First-principles data

Crystal, Space group, Theory, Result
rhombohedral LiS₂Sc, No. 166, PBE, mass per unit volume 2.68 g/cm³; energy relative to competing phases -71 meV atom⁻¹; cohesive energy Ec 4.75 eV atom⁻¹
CsBaTa2S6, Cm, PBEsol, mass per unit volume 5.69 g/cm³; density of states at the Fermi energy 0.07 per eV per atom
hexagonal Ru₃Si₂Th, No. 191, r2SCAN, mass per unit volume 10.00 g/cm³; energy relative to competing phases 56 meV atom⁻¹; cohesive energy Ec 6.47 eV atom⁻¹; density of states at the Fermi energy 0.52 per eV per atom
trigonal CMn₂, No. 162, r2SCAN, mass per unit volume 6.50 g/cm³; energy relative to competing phases 37 meV atom⁻¹; cohesive energy Ec 4.73 eV atom⁻¹; density of states at the Fermi energy 0.58 per eV per atom
orthorhombic AlLaMg, No. 74, r2SCAN, mass per unit volume 4.24 g/cm³; energy relative to competing phases 4 meV atom⁻¹; cohesive energy Ec 3.43 eV atom⁻¹; density of states at the Fermi energy 0.48 per eV per atom
K4O(CO3), C2/m, r2SCAN, mass per unit volume 2.31 g/cm³; energy relative to competing phases 28 meV atom⁻¹; cohesive energy Ec 4.12 eV atom⁻¹
tetragonal CrF₆Ti, No. 139, r2SCAN+U, mass per unit volume 2.86 g/cm³; energy relative to competing phases 77 meV atom⁻¹
monoclinic Br₂CeCl₂, No. 13, r2SCAN+rVV10, mass per unit volume 3.74 g/cm³; energy relative to competing phases 92 meV atom⁻¹; cohesive energy Ec 3.95 eV atom⁻¹